First-principles data

Crystal  Symmetry  Functional  Remark  Magnetic moment [μB/atom]
PbZrS3  Pnma  GGA-PBEsol  -  0.00
VNiP  Pnma, no. 62  r²SCAN  -  0.00
Na2Li2SeS  P-6m2  r²SCAN+rVV10  -  0.00
Ag<sub>2</sub>CuAuI<sub>4</sub>  I-4, no. 82  r²SCAN+rVV10  -  0.00
Li<sub>2</sub>ScCuAl<sub>4</sub>  P4/mmm, no. 123  GGA-PBE  -  0.00
Ba5Sn3  I4/mcm  r²SCAN  -  0.00
Na<sub>3</sub>VSe<sub>4</sub>  I-43m, no. 217  r²SCAN  -  0.00
GaSeCl  Pnnm  r²SCAN+D4  -  0.00
NaYPt<sub>2</sub>As<sub>2</sub>  P6<sub>3</sub>/mmc, no. 194  r²SCAN  -  0.00
ThB<sub>2</sub>P<sub>2</sub>O<sub>10</sub>  Cc, no. 9  r²SCAN  -  0.00
Ba<sub>2</sub>AlGeSi<sub>2</sub>  P-6m2, no. 187  GGA-PBEsol  -  0.00
LaP<sub>3</sub>  C2/m, no. 12  r²SCAN  -  0.00
LaCl  R-3m  r²SCAN+rVV10  the magnetic order is undecided  0.47
RaAsS<sub>3</sub>  R-3m, no. 166  r²SCAN+rVV10  -  0.00
Ba<sub>3</sub>AsN  P6<sub>3</sub>/mmc, no. 194  HSE  -  0.00
CaZr2S4  C2/m  r²SCAN  -  0.00
KH<sub>2</sub>F<sub>3</sub>  Immm, no. 71  r²SCAN  -  0.00
Na3BaSrN  R3m  r²SCAN  -  0.00
La3CdN  Pm-3m  r²SCAN+rVV10  -  0.00
antimony(III) chloride  P6<sub>3</sub>/m, no. 176  r²SCAN+rVV10  -  0.00
calcium chloride iodide  P3m1, no. 156  rev-vdW-DF2  -  0.00
ScMgRhPt  F-43m, no. 216  r²SCAN  -  0.00
NaPS<sub>2</sub>  C2/c, no. 15  HSE06+D3  -  0.00
Na<sub>5</sub>Br<sub>2</sub>Cl<sub>3</sub>  R-3m, no. 166  r²SCAN  -  0.00